DFT results

PBE+D3 predicts that chalcopyrite AgGaS2 (space group I-42d) has a bulk modulus of 68 GPa. As measured, AgGaS2 (I-42d) has a bulk modulus of 66.8 GPa.
PBE0 predicts that barium manganite (space group P6_3mc) has a computed least direct gap of 4.74 eV.